First-principles data

HISS predicts that a vacant oxygen site near the boundary between the Al2O3 overlayer and indium-terminated InP(001) (2.5 Å into the amorphous Al2O3 from interface 1, the upper cation-terminated (001) face of InP against Al2O3, at a site bonded to 3 Al) (remark: one site in one model; shallow levels aren't counted; includes a wider rearrangement of the stack; a lower structure may be missing) has a q (E_VBM ≤ E_F ≤ E_CBM, InP) of 2 e.